ordered Mg₀.₇₅Cd₀.₂₅Te [#215], vacancy on the Cd sublattice
functional: HSE06
(-/2-) CTL above the VBM: 1.09 eV
(-/2-) CTL below the CBM: 1.67 eV